DFT results

Formula & Space group & Method & Result & observed \\
\hline
KIrTlH7 & Cm & DFT (r2SCAN) & density 5.07 g/cm³; energy above competing phases -14 meV/atom; cohesive energy 2.84 eV/atom & - \\
SnBrCl & Amm2 & optB86b-vdW & net moment 0.00 μB/atom & - \\
RbAlSb₂ & P4₂/mnm, tetragonal & r²SCAN+rVV10 & density 4.28 g/cm³; cohesive energy 2.97 eV/atom & - \\
Mg₃Ni₂Si & Fd-3m, cubic & DFT (r2SCAN) & density 4.09 g/cm³; energy above competing phases -26 meV/atom; cohesive energy 3.55 eV/atom; states at Fermi level 0.43 per eV per atom & - \\
Cs₂SrSn₄Se₁₀ & P1, triclinic & r²SCAN+rVV10 & energy of formation -0.84 eV/atom & - \\
α-MnS & - & DFT (PBE) & density 4.28 g/cm³; energy above competing phases 123 meV/atom; cohesive energy 4.01 eV/atom & density 3.95 g/cm³ (NaCl type), cohesive energy 4.009 eV per atom (enthalpy of atomisation at 298 K) \\
MnF₃ & C2/m, monoclinic & hybrid DFT (HSE06) & calculated least direct gap 4.00 eV; density 3.35 g/cm³ & MnF3 (triclinic, distorted rhombohedral, P-1): density 3.66 g/cm³ (powder, X-ray diffraction) \\
ZrNiZn & P-62m, hexagonal & DFT (PBE) & net moment 0.00 μB/atom & - \\
NaBC & P6₃/mmc, hexagonal & r²SCAN+rVV10 & density 2.70 g/cm³; energy above competing phases 11 meV/atom; cohesive energy 5.17 eV/atom & - \\
TiNi4Si & Cmmm & DFT (r2SCAN) & energy of formation -0.43 eV/atom & - \\
RbSrTiNbO₆ & Pm, monoclinic & DFT (r2SCAN) & volume 12.8 Å³/atom & - \\
Cs₄FeS₂I₂ & Immm, orthorhombic & r²SCAN+rVV10 & volume 40.7 Å³/atom & - \\
MgZn₂BeTe₄ & Pm, monoclinic & HSEsol & energy of formation -0.62 eV/atom & - \\
Sr₅Cr₄O₉ & Amm2, orthorhombic & r²SCAN+U & volume 14.5 Å³/atom & - \\
Hf₂SiO₆ & P-1, triclinic & DFT (r2SCAN) & volume 10.6 Å³/atom & - \\
BaPa2O6 & P63/mcm & r²SCANh & energy of formation -3.74 eV/atom & - \\